First-principles data

CaFeSn3 in Pm-3n, no. 223, double counting: fixed, bands: pbesol, kelvin: 600 by PBEsol+DMFT at 600 K with a fixed double counting → magnetic ions' share of the states at the poorer edge of the gap by DMFT, taken as 0 if there is no gap or a wide band sets it 0.00 %
Sr5O3 in P-3, no. 147 by r2SCAN → density 3.83 g/cm³, energy above competing phases 50 meV/atom, cohesive energy 4.37 eV/atom, states at Fermi level 0.23 per eV per atom
Cu2Ru2O5 in P-1, no. 2 by r2SCAN → volume 12.4 Å³/atom
TmMn2Si2C in P4/mmm, no. 123 by r2SCAN → volume 13.4 Å³/atom
MnNi3 in P63/mmc, no. 194 by PBEsol → energy of formation -0.04 eV/atom
Li2RuNbO6 in Pc, no. 7 by r2SCAN → net moment 0.00 μB/atom
ZrSnSiO6 in P21/c, no. 14 by r2SCAN+rVV10 → energy of formation -2.84 eV/atom
IrPtSnSiSb in P21, no. 4 by r2SCAN+rVV10 → density 11.33 g/cm³, energy above competing phases 46 meV/atom